Simulation summary

Q: What does DFT-r2SCAN give for an In atom (bonded to 5 O; 3.72 Å from the defect) at an O vacancy holding one H (charge -1; as H on metal; the missing O was bonded to 1 In and 2 Ga; nearest metals Ga at 1.5 Å, Zn at 1.6 Å, Zn at 2.3 Å, Ga at 2.5 Å and Ga at 3.0 Å) in amorphous InGaZnO4 (a-InGaZnO4) (remark: not checked against measurements; a learned potential made the glass; metals trap two of the electrons, and in HSE06 such forms are almost never as stable as charge +1; without the cell's charged background, about 0.2 eV higher per unit of positive charge; with the core hole its sign may differ)?
A: The initial-state ΔBE(In 1s) vs. the In mean in the defect-free film is 0.08 eV and the defect-induced initial-state shift in the In 1s binding energy of the same atom is -0.18 eV.